First-principles data

Formula	System	Method	Remark	Shortest Mo-Rh distance from the solute [Å]	Bader charge of the Mo solute [e]	Hirshfeld magnetic moment of the Mo solute [μB]	Voronoi volume of the Mo solute [Å³]
Mo at the Rh/TiN coincidence phase boundary with (111) planes facing each other and Ti-terminated TiN	energetically preferred site, 1.00 nm² of interface per solute atom, 16:13 surface cells matched at 13.9°, mismatch strain of -0.4% and -0.4% taken up by TiN	r2SCAN	an idealized interface, with no sites tried inside the TiN	2.63	1.05	0.00	13.7